Computed values

Calculations on Zn3GeO4 in No. 8 with LDA (remark: doubtful: the gap is so narrow that the bands may be inverted) yield a hole mass (harmonic mean over directions) of 2.138 m_e.
Calculations on vacancy-ordered double perovskite rubidium hexachlorostannate (+1.5% uniaxial strain along [110]) with GGA-PBEsol (remark: doubtful) yield a hole mass (harmonic mean over directions) of 1.466 m_e.
With r2SCAN+D3(BJ), we obtain for Na3V6N11 in P4bm (-3% uniaxial strain along [100], other dimensions held) a hole mass (harmonic mean over directions) of 1.604 m_e, an energy relative to the unstrained cell of 3.854 meV/atom and a uniaxial stress, positive in tension of -2.991 GPa.
Calculations on a sheet of Mo2SeS3 (-1.2% uniaxial strain along a shortest lattice vector) with GLLB-SC yield a hole mass (harmonic mean over directions) of 0.599 m_e.
Calculations on cubic pyrochlore yttrium pyrogermanate (-1.2% uniaxial strain along [111]) with GGA-PBE (remark: doubtful) yield a hole mass (harmonic mean over directions) of 1.627 m_e.
Calculations on Cs2S (caesium sulfide) in No. 136 with r2SCAN+D3(BJ) (remark: doubtful) yield a hole mass (harmonic mean over directions) of 1.637 m_e.
With GFN1-xTB (tight binding), we obtain for a nanosheet of ZrPtS2Se2 (-0.75% biaxial strain in its plane) (remark: doubtful: the cells may differ in a second way, such as a distortion that only some of them made, so their differences needn't come from the stated change) a hole mass (harmonic mean over directions) of 0.768 m_e, an energy relative to the unstrained cell of 9.515 meV/atom and a mean in-plane stress, positive in tension of -0.511 N/m.
With r²SCAN, we obtain for ZrTi3O8 in Cm (remark: doubtful) a hole mass (harmonic mean over directions) of 4.393 m_e.
With LDA, we obtain for a sheet of InBr a hole mass (harmonic mean over directions) of 0.387 m_e and a mean in-plane Young's modulus of the sheet of 12.92 N/m.
With LDA (VWN), we obtain for Na2LaYO4 in No. 12 (-3% uniaxial strain along [100]) a hole mass (harmonic mean over directions) of 1.443 m_e.
With LDA, we obtain for B1 cesium chloride a hole mass (harmonic mean over directions) of 1.484 m_e.
Calculations on AlInO3 in No. 194 with GGA-PBEsol yield a hole mass (harmonic mean over directions) of 1.427 m_e.
Calculations on KLaSn2O6 in No. 123 (+1.5% biaxial strain in the (001) plane) with r2SCAN+D3(BJ) (remark: doubtful) yield a hole mass (harmonic mean over directions) of 1.957 m_e.
With GGA-PBEsol, we obtain for Mg2Sn3O5 in No. 44 a hole mass (harmonic mean over directions) of 0.697 m_e.
With GGA-PBEsol, we obtain for Pb2ZrTiO6 in P4mm (-3% uniaxial strain along [110]) (remark: doubtful: it relaxed to a cell whose proportions differ from the given one's by over 8%) a hole mass (harmonic mean over directions) of 0.497 m_e, an energy relative to the unstrained cell of 6.273 meV/atom and a uniaxial stress, positive in tension of -4.767 GPa.
Calculations on HfPtS2Se2 in No. 44 with GGA-PBEsol (remark: doubtful: the gap is so narrow that the bands may be inverted) yield a hole mass (harmonic mean over directions) of 0.537 m_e.
With LDA, we obtain for Cs4SnGeCl12 in No. 166 (remark: doubtful) a hole mass (harmonic mean over directions) of 2.064 m_e.
Calculations on WMo3Te8 in No. 44 (-1% biaxial strain in the (010) plane) with LDA yield a hole mass (harmonic mean over directions) of 0.667 m_e.
With r2SCAN+D3(BJ)-ATM, we obtain for YScSi2O7 in No. 5 (+2.4% biaxial strain in the (001) plane) a hole mass (harmonic mean over directions) of 2.169 m_e.
With rev-vdW-DF2, we obtain for SnGe3Se2S2 in No. 6 (+3% biaxial strain in the (001) plane) a hole mass (harmonic mean over directions) of 0.665 m_e, an energy relative to the unstrained cell of 9.919 meV/atom and a mean in-plane stress, positive in tension of 2.221 GPa.
With PW91, we obtain for ZrO2 (zirconium dioxide) in No. 137 (+1% uniaxial strain along [001]) (remark: doubtful) a hole mass (harmonic mean over directions) of 1.249 m_e.
Calculations on K2TaNbO6 in No. 160 (at 6 GPa) with GGA-PBE (remark: doubtful) yield a hole mass (harmonic mean over directions) of 1.490 m_e.
With GGA-PBE, we obtain for SrPbTi2O6 in No. 123 (+2.25% biaxial strain in the (001) plane) (remark: doubtful) a hole mass (harmonic mean over directions) of 1.696 m_e.
Calculations on ScInN2 in No. 156 (at 5 GPa) with TASK (remark: doubtful) yield a hole mass (harmonic mean over directions) of 0.710 m_e.
Calculations on hexagonal InGaO3 (-1.5% uniaxial strain along [0001]) with r2SCAN+rVV10 yield a hole mass (harmonic mean over directions) of 1.536 m_e.
Calculations on SnSiO4 in Fmmm with revPBE (remark: doubtful) yield a hole mass (harmonic mean over directions) of 1.449 m_e.
With r²SCAN, we obtain for AsAlO3 in No. 160 (at 3 GPa) a hole mass (harmonic mean over directions) of 1.422 m_e.
Calculations on LiBeAs in No. 129 (+2% uniaxial strain along [100], other dimensions held) with WC yield a hole mass (harmonic mean over directions) of 0.285 m_e, an energy relative to the unstrained cell of 2.603 meV/atom and a uniaxial stress, positive in tension of 2.698 GPa.
Calculations on Zr2PtNiGe2 in No. 115 with r²SCAN yield a hole mass (harmonic mean over directions) of 0.456 m_e.
Calculations on Cd4Pb2S5Te in No. 156 with GGA-PBE yield a hole mass (harmonic mean over directions) of 1.183 m_e.
Calculations on Sn4S7Se in No. 6 (+3% uniaxial strain along [100], other dimensions held) with PBE+D3(BJ) (remark: doubtful) yield a hole mass (harmonic mean over directions) of 0.672 m_e.
Calculations on hexagonal lithium peroxide in No. 194 with GGA-PBE (remark: doubtful) yield a hole mass (harmonic mean over directions) of 2.711 m_e.